Computed values

At the DFT (r2SCAN) level, AlV2Sr3O9 [Cm] shows a calculated Eg sampled on the k-grid (possibly larger than the full-zone gap, set to 0 when less than 0.1 eV) of 0.00 eV.
According to AM05, PbCdSSe [R3m] has an electron band mass of 0.21 m_0.
According to PET-OMat-S (machine-learned potential), ordered In0.8Ga0.2P [Imm2] has a volume of 25.2 Å³/atom.
At the LDA (VWN) level, VWS4 [P-6m2] shows a DOS within ~0.2 eV of EF of 0.505 states/eV per atom and a largest local spin magnetic moment μ_spin of 0.000 μB.
According to PBE+D3(BJ), ordered WSe1.75S0.25 [Cm] ((001) in-plane biaxial strain of -3%) has a longest S–neighbour distance in the first coordination sphere of 2.413 Å and a lattice strain perpendicular to the (001) planes of 0.937 %.
According to DFT-LDA, zirconium ditelluride [P-3m1] has a lowest ω_opt(Γ) (< 0 if imaginary) of 103.6 1/cm.
According to SCAN, hcp cadmium (under 2 GPa pressure) has a DOS within ~0.2 eV of EF of 0.192 states/eV per atom and an avg. Fermi velocity vF of 14.72 10⁵ m/s.
At the MACE-MPA-0+D3(BJ) (machine-learned potential) level, Y4As2O3 [P-6m2] shows a lowest ω_opt(Γ) (< 0 if imaginary) of -94.15 1/cm.
At the DFT (PBEsol) level, Ga2AlP3 [P3m1] (+1.2% uniaxial strain along [1-100]) shows a cell length a of 3.889 Å, a c-axis lattice parameter of 9.426 Å, a mass per unit volume of 3.517 g cm⁻³, an average nearest-neighbor distance of 2.362 Å, a shortest Ga–neighbor distance in the first coordination shell of 2.356 Å and a longest Ga–neighbour distance in the first coordination sphere of 2.374 Å.
At the DFT (r2SCAN) level, NaAgCl2 [P-3m1] shows a mass per unit volume of 3.888 g cm⁻³, an average nearest-neighbor distance of 2.780 Å, a cell length a of 3.950 Å and a c-axis lattice parameter of 19.13 Å.
At the DFT (PBEsol) level, ordered Cd0.5Hg0.5Te [P3m1] (biaxially strained by +2% in the (0001) plane, cell otherwise fixed) shows an E_strained − E_unstrained of 7.372 meV atom⁻¹ and an average in-plane stress (tensile positive) of 1.749 GPa.
At the DFT (PBEsol) level, ordered NiGe0.5Si0.5 [Pmn2_1] ((010) in-plane biaxial strain of -2%) shows a volume of 12.3 Å³/atom.